Calculated properties

r2SCAN+rVV10 predicts that polar Pca2₁ Hf₀.₅Zr₀.₅O₂ containing Sr on 3.12% of cation sites together with compensating O-site vacancies on 1.56% of O sites ((111) epitaxial film, biaxial strain of 0%, alloy modelled by one Zr₁₆Hf₁₅SrO₆₃ SQS, spatially uniform switching by oxygen transit through the metal planes, via Pbcm) has a volume per cation site (TS) of 33.19 Å3 and a computed VBM–CBM gap (at the transition state) of 3.92 eV. binary-encounter-Bethe (BEB) theory on G0W0 levels//ωB97X-D3(BJ) predicts that gaseous Cl2O (name: dichlorine monoxide) (remark: not checked against measurements) has a total ionization cross section at an incident electron energy of 12 eV of 0.0785 Å², a total ionization cross section at an incident electron energy of 15 eV of 0.892 Å², a total ionization cross section at an incident electron energy of 20 eV of 2.62 Å², a total ionization cross section at an incident electron energy of 30 eV of 5.21 Å², a total ionization cross section at an incident electron energy of 50 eV of 7.50 Å² and a total ionization cross section at an incident electron energy of 70 eV of 8.05 Å². HSE06 hybrid DFT predicts that interstitial H in amorphous In-Sn-Zn oxide (In:Sn:Zn = 4:1:1) (mean over 6 sites with 3 In around the hydroxyl's O) (remark: a learned potential made the glass; not checked against measurements) has a lowest one-hop O–O proton transfer barrier, q = +1 of 0.54 eV. RPBE gives Br at the Cu Σ3 (111)[1-10] symmetric tilt GB (fcc) (areal solute density 1/0.66 nm⁻²) (remark: only its sign in r2SCAN was checked against measurements) a change in ideal work of separation per segregant atom, Rice-Wang thermodynamic model, segregant at its most favourable site on either fracture surface (negative if embrittling) of -3.72 eV. r2SCAN+rVV10 on rev-vdW-DF2 geometries gives an ordered monolayer of C6H6O (R-OH → RO* + ½ H2, R = phenyl) on pristine (111) facet of Ag (surface density 3.97 molecules per nm², 2 in each cell) (remark: this kind of calculation missed its lab check; such changes were mostly too negative) a work function shift ΔΦ on coating of 0.05 eV. rev-vdW-DF2 gives the surface reaction Si₃H₈* → SiH₃SiHSiH₃* + H* on CsCl-type RuSi (110), Ru/Si-terminated, carrying 7.2 Cl per nm² beforehand (surface cell area 0.97 nm²) (remark: this method missed its lab check on clean surfaces' barriers; the barrier may be too high, as the path starts above the reactants' lowest state; the surface itself rearranges; any barrier to entering the layer is left out) a TS energy vs. gas-phase reactant of -1.24 eV. r2SCAN meta-GGA gives a Sn-for-La substitution (SnLa) in hexagonal La₂O₃ in P-3m1, trigonal (overall spin moment 0 μB when the defect charge is +1, 1 μB when it is 0, metastable arrangement when it is 0) (remark: one charge is never the lowest (negative U)) a mass-weighted structural difference ΔQ = (Σ mi ΔR_i²)^½ between charge states +1 and 0 of 6.74 amu^½ Å and a ΔR_max between charge states +1 and 0 of 0.67 Å. r2SCAN ΔSCF on r2SCAN+rVV10 geometries gives a C atom (bonded to H and 2 C, and to Rh of the surface; one of 6 alike) of intact adsorbed CoCp2 on pristine rhodium (111) substrate (adsorbed at an areal density of 1.01/nm²) (remark: not checked against measurements; partly dissociated, with a bond stretched by over 18%; includes a rearrangement of the slab) a work-function-corrected C 1s binding energy shift vs. C with 4 bonded H neighbours in CH₄ vapour (Φ of the adsorbate-free surface added) of -1.48 eV, an initial-state C 1s binding energy shift (vs. C bound to 4 H in gaseous CH₄, work function of the adsorbate-free surface added) of 2.67 eV and a final-state (FS) term of the C 1s CLS (ref. C bound to 4 H in CH₄ gas, adsorbate-free surface WF added) of -4.15 eV. DD-r2SCAN predicts that a N-for-O substitution (NO) in hafnon (HfSiO₄) (spin-polarized, total moment 1 μB at charge state 0 and 0 μB at charge state -1) (remark: such values missed their lab check) has a vertical emission energy for radiative capture of an electron by the defect in charge state 0 of 3.79 eV, a vertical photoionization energy for electron emission from charge state -1 of 6.44 eV, a vertical optical emission energy, defect to valence band, charge -1 before capture of 2.14 eV and a vertical hole photoionization energy of the defect in charge state 0 of 4.80 eV. HSE06 hybrid DFT predicts that carbon on the oxygen site near the interface of a-HfO₂ on a-In₂O₃ (within non-crystalline In₂O₃, 6.4 Å from interface no. 1) (remark: one site in one model; one charge is only metastable; includes a wider rearrangement of the stack; a lower state of another sort isn't counted; an unsure charge correction; this method missed its lab check) has a (+6/+5) charge transition level above the a-In₂O₃ VBM of 4.43 eV. HSE06 ΔSCF on r2SCAN geometries gives a Zn atom (neighbours O at 1.93, 2.11, 2.14 and 2.48 Å; H at 1.64 Å; nearest metal Ga at 2.82 Å; 1.64 Å from the defect) at an O vacancy holding two H (charge 0; as two H on metals; the missing O was bonded to 3 In and 1 Zn; nearest metals Zn at 2.3 Å, In at 2.3 Å, In at 2.4 Å, In at 2.5 Å and In at 3.0 Å) in amorphous oxide with a metal composition of In:Ga:Zn = 1:3:6 (remark: not checked against measurements; a learned potential made the glass) a ΔBE(Zn 2p) relative to the Zn mean in the defect-free film of 0.31 eV. r2SCAN+rVV10 predicts that a free-standing (101) slab of tetragonal (P42/nmc) ZrO₂ with 6 cation layers (orientation referred to a 3.6 × 3.6 × 5.2 Å cell, 1×2 in-plane repeat, clean slab, 2 Al replacing Zr and 1 O vacancy per 91 Å² lateral cell, dopants in the second cation plane) (remark: not checked against measurements; includes a move of the O vacancy to the surface) has a mean bond-vector displacement upon doping in cation plane 1 from the face nearest the dopants of 0.44 Å, a mean bond-vector displacement upon doping in cation plane 2 from the face nearest the dopants of 0.30 Å, a mean bond-vector displacement upon doping in cation plane 3 from the face nearest the dopants of 0.14 Å, a mean bond-vector displacement upon doping in cation plane 4 from the face nearest the dopants of 0.04 Å, a mean bond-vector displacement upon doping in cation plane 5 from the face nearest the dopants of 0.03 Å and a mean bond-vector displacement upon doping in cation plane 6 from the face nearest the dopants of 0.03 Å. LAK on r2SCAN geometries predicts that an H atom (neighbours Ga at 1.53 Å (which has 3 O); nearest O at 2.72 and 2.82 Å) at an O vacancy holding one H (charge -1; as H on metal; the missing O was bonded to 3 Ga; nearest metals Ga at 1.7 Å, Ga at 1.7 Å, Ga at 1.7 Å, Ga at 3.5 Å and Ga at 3.7 Å) in amorphous In-Ga-Zn oxide (In:Ga:Zn = 1:4:1) (remark: such values missed their lab check, which had only other elements; a learned potential made the glass; metals trap two of the electrons, and in HSE06 such forms are almost never as stable as charge +1) has a C_Q(²H) of 0.087 MHz and an EFG asymmetry parameter η of 0.02. r2SCAN+rVV10 predicts that Ruddlesden-Popper Sr5Zr4O13 (stress-free, space group Cmc21) (remark: not checked against measurements) has an average distance from Sr to its bonded neighbors of 2.639 Å, a min. Sr bond length of 2.433 Å, an effective coordination number of Sr of 7.1, a largest strontium shift from the ideal position of 0.22 Å, an average distance from Zr to its bonded neighbors of 2.096 Å and a min. Zr bond length of 2.083 Å. HSE06 hybrid DFT predicts that a C-for-O substitution (CO) in cubic Sc₂O₃ (remark: this charge state isn't settled) has a minimum C–O interatomic distance in charge state +6 of 1.38 Å and a magnitude of the C displacement from its lattice site for defect charge +6 of 2.50 Å. DD-PBE0 on HSE06 geometries gives N in an interstitial position (Nᵢ) in InGaZnO₄ in P2/m, monoclinic (Ga and Zn ordered in rows, charge 0, spin 1/2, about Cs symmetry, nucleus: N with 1 O at 1.34 Å, 1 Ga at 1.91 Å and 1 In at 2.18 Å, part of the defect and with the most spin) an isotropic ¹⁴N hfcc of 29.7 MHz, a ¹⁴N dipolar HFCC A_dip (A∥ = A_iso + 2A_dip) of 38.4 MHz, a ¹⁴N quadrupole coupling constant e²qQ/h of -5.12 MHz and a Voronoi spin population of the atom of 0.748 electrons. DFT (PBEsol) gives monoclinic (P21/c) Hf0.5Zr0.5O2 with N on 3.12% of the anion sites and F on 3.12% of the anion sites (stress-free, one quasi-random Hf16Zr16O60N2F2 cell) (remark: not checked against measurements) a ΔE relative to the polar Pca2_1 phase of -61.9 meV per formula unit. r2SCAN+rVV10 gives one Sn atom adsorbed on F-covered TiN(111) (1 ML F at the positions of the next N plane) (unreacted with the surface) (remark: this method missed its lab check; rests on an intact structure that is metastable against reacting with the surface; an idealized termination) a binding energy relative to the free atom (positive = bound) of 0.39 eV. r2SCAN meta-GGA gives an O atom (bonded to 1 In, 2 Ga and 1 Zn; 3.56 Å from the defect) at interstitial H (charge +1; as a hydroxyl; nearest metals Ga at 2.4 Å, Ga at 2.5 Å, In at 2.6 Å, Ga at 2.7 Å and In at 3.0 Å) in amorphous oxide with a metal composition of In:Ga:Zn = 1:2:1 (remark: not checked against measurements; a learned potential made the glass; without the cell's charged background, about 0.2 eV higher per unit of positive charge; with the core hole its sign may differ) an O 1s XPS binding energy shift (initial-state approximation) referenced to the mean of all O sites in the defect-free film of 0.30 eV and an initial-state O 1s core-level binding energy shift relative to the same atom in the defect-free structure of 0.21 eV. HSE06 ΔSCF on r2SCAN geometries predicts that an O atom (neighbours In at 2.05 Å (which has 5 O), In at 2.07 Å (6 O), In at 2.12 Å (5 O)) in amorphous In-Ga-Zn oxide (In:Ga:Zn = 10:1:1) (defect-free, quenched sample 5) (remark: not checked against measurements; a learned potential made the glass) has a ΔBE(O 1s) relative to the O mean in the defect-free film of 0.18 eV. r2SCAN meta-GGA gives ZrO₂ in the tetragonal P42/nmc phase with 9.38% scandium and 9.38% vanadium substitution on the cation sublattice (stress-free, Zr₂₆Sc₃V₃O₆₄ SQS supercell, one configuration) (remark: the same calculation in r2SCAN+rVV10 missed its lab check) a ΔE relative to the polar Pca2_1 phase of -31.1 meV per formula unit. rev-vdW-DF2//r2SCAN+rVV10 gives the reaction OH* + EtOH → OEt* + H2O (surface group's replacement) on α-cristobalite SiO2(101) with 4.9 single silanols per nm² (1.63 nm² cell) (remark: not checked against measurements) an E(TS) − E(adsorbed reactants) of 1.40 eV, a transition-state energy relative to the separated reactants of 0.57 eV and a reverse barrier height measured from the adsorbed product state of 1.36 eV. HSE06 hybrid DFT gives a W-for-Zr substitution (WZr) in baddeleyite (ZrO₂) (charge 0, spin 1, about C1 symmetry, nucleus: O with 1 W at 2.02 Å and 2 Zr at 2.07 to 2.18 Å, 2.02 Å from the atom with the most spin) an isotropic hyperfine parameter a for ¹⁷O of -0.37 MHz, an electron–nuclear dipolar coupling constant T for ¹⁷O (A∥ = A_iso + 2T) of -2.15 MHz, a ¹⁷O NQCC of -2.22 MHz, an EFG asymmetry parameter η of 0.71, a Voronoi spin population of the atom of 0.054 electrons and a net p-electron spin within the atom's projector augmented-wave sphere of 0.011 electrons. r2SCAN with HSE06 band edges + a hydrogenic model with r2SCAN's band mass predicts that a La-for-Zn substitution (LaZn) in MgZn₇Se₈ in F-43m, cubic (alloy with ordered site occupancy, 4b crystallographic site with 4 adjacent selenium atoms, 2.47 Å away on average) (remark: less sure for a partly filled d or f shell; the host's gap may be too narrow; this method missed its lab check) has a (0/+1) level relative to the valence band maximum of 2.47 eV and a (0/+1) level's depth below the conduction band minimum of 0.02 eV.